First-principles data

fluorinated monoclinic HfO2(001) surface with 7.6 bridging F atoms per nm², surface Hf atom (bonded to 4 O and 2 F, and to Cl of the adsorbate; 1.0 Å below the adsorbate-free surface's top heavy atom) beside intact adsorbed MoO2Cl2, at a coverage of 0.95/nm² by r²SCAN+rVV10 (remark: one of several forms of this termination; the surface is metastable, as it has a lower form; partly dissociated, with a bond stretched by over 18%) => shortest Hf–O bond 2.00 angstrom, maximum bond distance r_max(Hf–O) 2.26 angstrom, shortest Hf–F bond 2.07 angstrom, maximum bond distance r_max(Hf–F) 2.17 angstrom, surface–adsorbate Hf–Cl bond length 2.58 angstrom